Calculated properties

formula	case	functional	remark	result
W(110) (clean surface)	reaction Mo(PhEt)2 → C16H19Mo* + H* (by C-H scission; Mo(PhEt)2 = bis(ethylbenzene)molybdenum) at a full inhibitor layer of trimethoxy(propyl)silane (bound by Si(nPr)(OMe)3 → SiC5H13O2* + CH2O* + ½ H2; 2.0 per nm²), simulation cell cross-section 1.48 nm²	rev-vdW-DF2//r²SCAN+rVV10	not checked against measurements; the inhibitors move aside, over an unknown barrier	apparent activation energy relative to the separated reactants 1.67 eV; reaction barrier from the adsorbed state 2.44 eV; increase in TS energy caused by the inhibitor, relative to the uninhibited surface, each at its best site 4.92 eV; reaction energy with the products still adsorbed, referenced to the separated reactants 1.07 eV
Si substituting for Co at the coincidence interface of Si-terminated CoSi2(111) with N-terminated wurtzite AlN(000-1)	substituting for Co 1.1 Å from the interface plane, one antisite atom per 1.10 nm², matched at 9:13 surface cells, rotated by 13.9°, AlN strained by 0.7% and 0.7%	r2SCAN	not checked against measurements; an idealized interface, with no sites tried inside the AlN	energy of the segregated solute minus that of the solute on a substitutional site in bulk CoSi₂ -0.74 eV
a-HfO₂ (6.7 OH/nm²)	reaction C2H5S* → C2H4 + S* + H* at a full inhibitor layer of ethanethiol (bound by EtSH + OH* → C2H5S* + H2O; 3.3 per nm²), simulation cell cross-section 1.19 nm²	ωB97M-V//r²SCAN+rVV10	r2SCAN+rVV10 missed its lab check on layers' densities and losses; one patch of a glass that a learned potential made; the reference surface relaxed to a lower form	E_a 2.43 eV; heat of reaction at the DFT energy level (ΔE), to adsorbed products 1.29 eV; energy change of reaction, with the gaseous product released from the surface 1.74 eV; desorption energy of the gaseous by-product 0.46 eV
the gas-phase reaction [La(iBu)3]2 → 2 La(iBu)3	-	ωB97M-V//PBE0-D3(BJ)	not checked against measurements	enthalpy of dissociation at 298 K 180.3 kJ mol⁻¹; reaction Gibbs free energy at 298 K and 1 bar 120 kJ mol⁻¹; reaction Gibbs free energy at 500 K and 1 bar 78 kJ mol⁻¹; reaction Gibbs free energy at 700 K and 1 bar 37 kJ mol⁻¹